HSE06-D3(BJ)//r2SCAN+rVV10 predicts that the etch step CHF3(g) → CHF2 (on 1 S) + F (on 2 Mo) (CHF3 breaking its C-F bond) on monolayer MoS2, with one top S in 16 missing (1.40 nm² cell) (remark: not checked against measurements) has a ΔE of the same dissociation (separated reactants → most stable product found, not necessarily bonded as written) of 0.83 eV. r2SCAN+rVV10 gives the etch step CF3I(g) → CF3 (near the surface, with no covalent bond to it) + I (on 2 Ni) (CF3I breaking its C-I bond) on bare (100) facet of NiO (1.38 nm² cell) (remark: not checked against measurements; no Hubbard U; other bonds change too) a ΔE of the same dissociation (separated reactants → most stable product found, not necessarily bonded as written) of -1.86 eV.